Computed values

## As2 Ga2 Zn1 (P6_3/mmc)
r2SCAN+rVV10 results
V/N: 20.8 Å³ per atom

## Fe4 Mg3 Mn1 Mo4 O16 (P2)
r2SCAN+U results
V/N: 11.3 Å³ per atom

## V3Mn3C (Fd-3m)
r2SCAN results
V/N: 11.9 Å³ per atom

## Co3 Ni1 S4 (P1)
r2SCAN+rVV10 results
V/N: 13.7 Å³ per atom

## Be2 S3 Zn1 (P2_1)
r2SCAN+rVV10 results
V/N: 15.9 Å³ per atom

## Pt1 Sb3 Zr2 (P-4m2)
r2SCAN+rVV10 results
V/N: 22.2 Å³ per atom

## As1 Si1 V1 (Pnma)
r2SCAN+rVV10 results
V/N: 14.1 Å³ per atom

## Ge1 Nb1 O6 Sc1 (C2/c)
r2SCAN results
V/N: 11.6 Å³ per atom